hydroxylated α-Al2O3(0001) slab carrying 15.3 bridging OH groups per square nanometer of surface, surface O atom (bonded to H and 2 Al, and to Hf of the adsorbate; donating 2 H bonds to O; level with the adsorbate-free surface's top heavy atom; one of 3 alike) beside intact adsorbed HfI4, adsorbed at an areal density of 0.73/nm² by r²SCAN+rVV10 => O–H bond length 0.99 angstrom, length of the shortest oxygen–aluminum bond 1.92 angstrom, O-Al bond length (max) 2.02 angstrom, r(O_surf–Hf_ads) 2.25 angstrom, r(H···O) of the shortest donated H-bond 2.01 angstrom